First-principles data

Cu3 Ir4 O12 (space group Im-3, cubic), tin incorporated on the copper sublattice, 1 in 6 / hybrid DFT (HSE06) / substitution energy: -2.25 eV